Computed values

SnMoS<sub>4</sub> (space group C2/m), atomically thin sheet, 1 ML by PBE+D3(BJ) -> mean nearest-neighbour distance 2.451 Å, geometric thickness (center to center of the outermost atoms) 3.138 Å, a-axis lattice constant 3.299 Å, lattice parameter b 6.237 Å
KLaZrTiO<sub>6</sub> (space group I-4) by r²SCAN -> ρ<sub>calc</sub> 5.325 g/cm^3, mean nearest-neighbour distance 2.109 Å, a-axis lattice constant 5.622 Å, lattice parameter c 8.151 Å, average bond length from Zr to its 6 closest atoms 2.092 Å, average bond length from Ti to its 6 closest atoms 1.974 Å
Cu, (110)-oriented film, with a thickness of about 8 Å by GGA-PBE (remark: doubtful) -> density of states within about 0.2 eV of the Fermi energy 0.287 states/eV per atom
cubic CdTe by GGA-PBEsol -> bulk modulus B<sub>0</sub> 41 GPa [expt.: bulk modulus 42 GPa (zincblende)]
Na<sub>4</sub>H<sub>3</sub>F (space group P4/mmm), (110) slab, slab thickness = 12.0 Å by GGA-PBE -> electron affinity χ 0.85 eV
Pb<sub>3</sub>Sn<sub>2</sub>SeTe<sub>4</sub> (space group I4mm) by r²SCAN (remark: doubtful: the gap is so narrow that the bands may be inverted) -> CBM effective mass 0.19 mₑ
CsCu2I3 (space group Cmcm), Se substituting for I (5-fold site), 1 in 12 by PBE0+D4 -> calculated largest energy gap near the Fermi level 2.368 eV, calculated energy separation between the highest filled and lowest empty states 1.677 eV, total magnetization of the cell 1 μB, maximum spin magnetic moment on a single atom 0.240 μB
In<sub>2</sub>TeSe (space group R3m), atomically thin sheet, 2-layer slab by rev-vdW-DF2 -> VBM depth below vacuum 5.64 eV
Ga2AlAsSb2 (space group Imm2) by revTPSS -> calculated bandgap energy 0.18 eV
Sb<sub>2</sub>Ge<sub>3</sub>O<sub>9</sub>, silicon on the germanium site in a sheet, sublattice concentration 1/6 by GGA-PBEsol -> electron affinity χ 2.33 eV
In<sub>2</sub>GaTe<sub>3</sub> (space group Immm), (100) slab, slab thickness = 8.7 Å by DFT-LDA -> work function 4.79 eV
CuPt-ordered In<sub>2</sub>PAs, (11-20) slab, slab thickness = 8.6 Å by HSEsol -> calculated bandgap energy 1.60 eV
Na<sub>2</sub>CdSnSe<sub>4</sub> (space group C2/m), (010) slab, slab thickness = 4.0 Å by GGA-PBEsol -> mean nearest-neighbour distance 2.648 Å, slab thickness between the outermost nuclei 2.559 Å, shortest nearest-neighbor distance 2.544 Å
δ-HfN, (001) slab, slab thickness = 11.3 Å by PET-OMat-S (machine-learned potential) -> surface energy 1.15 J/m^2
CdSnGe<sub>2</sub>Te<sub>2</sub> (space group R3m), neutral vacancy on the germanium sublattice (next to 1 Cd and 3 Ge), relative to the pure elements, supercell of 24 atoms by rev-vdW-DF2 -> formation energy E<sub>f</sub> 1.05 eV
CaPdF<sub>6</sub> (space group R-3), scandium on the calcium site, sublattice concentration 1/4 by GGA-PBEsol -> a-axis lattice constant 5.220 Å, lattice parameter c 14.42 Å, average distance from the impurity site to the 6 nearest atoms 2.032 Å, ΔV/V (per-atom volumes) -1.002 %
SbAs<sub>3</sub>P<sub>3</sub>I<sub>3</sub>, atomically thin sheet by GGA-PBEsol -> density of states within about 0.4 eV of the Fermi energy 0.257 states/eV per atom
In4AlAs5 (space group Cm), (010) surface, 8.6 Å film by GGA-PBEsol (remark: doubtful: it includes the strain energy of another functional's geometry) -> surface energy 0.57 J/m^2
Mn<sub>2</sub>ZnAl (space group P4/mmm) by GGA-PBE -> net spin moment 1.29 μB/atom
TiMoNi<sub>4</sub> (space group F-43m), neutral vacancy on the titanium sublattice, supercell of 24 atoms by GGA-PBEsol -> average outward displacement of the defect's nearest neighbors -0.038 Å, displacement d<sub>max</sub> of the most displaced host atom 0.218 Å
PbHg<sub>2</sub>SeTe<sub>2</sub> (space group Cm) by DFT-LDA -> calculated bandgap energy 0.40 eV
L12-ordered Fe<sub>3</sub>Pt, (111) slab, slab thickness = 8.6 Å by GGA-PBE -> mean nearest-neighbour distance 2.609 Å, slab thickness between the outermost nuclei 6.446 Å, shortest nearest-neighbor distance 2.583 Å
AgTlTe (space group Pnma), (010) slab, slab thickness = 4.9 Å by HSE06@PBE (remark: doubtful: the cells may differ in a second way, such as a distortion that only some of them made, so their differences needn't come from the stated change) -> calculated bandgap energy 1.10 eV
InGaSeTe (space group P3m1), atomically thin sheet, 3-layer slab by HSE06@PBE -> calculated bandgap energy 1.37 eV